Within EAM (force field), the Ni2Fe3(100) surface in C2/m (5.7 Å film) is found to have a surface energy of 2.0 J/m2.
Within PBE, neutral antisite Ga on the As sublattice (Ga_As) (site 3 of 3) in Ga6PAs3Sb2 in P1 (24-atom cell, from the pure elements) (remark: doubtful) is found to have a defect formation energy of 1.2 eV.
Within r2SCAN+D3(BJ), Br replacing Te (Br_Te) (site 7 of 8) in W3MoTe8 in Pm (12.5% Br) is found to have a lattice constant a of 6.256 Å, a lattice constant b of 3.473 Å, a lattice constant c of 14.27 Å, a mean distance from the doped site to its 3 nearest neighbours of 2.782 Å and a change in volume per atom of -0.692 %.
A neutral Cu vacancy (11-fold site) in AgCu4Al5 in C2/m (30-atom cell) was studied in PBEsol, where its density of states within about 0.4 eV of the Fermi level equals 0.222 states/eV per atom.